{"formula": "strontium calcium manganese oxide Sr4Ca3MnO8", "sg": "R-3m", "xc": "r2SCAN+U", "E above hull [meV/atom]": 62, "density [g/cm^3]": 4.51}